a-B18Ni25P25W32 by r²SCAN (remark: a learned potential made the glass) => density 10.97 g/cm^3, average coordination number Z 9.95, average nearest-neighbor bond length 2.501 angstrom, formation energy E_f -0.0968 eV/atom
a-S7Sb11Se43Te39 by r2SCAN+rVV10 (remark: a learned potential made the glass) => density 5.131 g/cm^3, modulus of elasticity in tension 18.5 GPa, average nearest-neighbor bond length 2.631 angstrom, formation energy E_f 0.0301 eV/atom